DFT results

Calculations on neutral Co on the Ir site (Co_Ir) in cubic ZrIrCo₄ (F4̄3m) (supercell size: 24 atoms, reference: pure elements) with vdW-DF (remark: doubtful: it includes the strain energy of another functional's geometry) yield an E_f of 0.67 eV.
Calculations on the (110) surface of LaTaN2O (Pmc21) (9.9 Å film) with DFT (PBEsol) yield an ionization energy of 5.64 eV.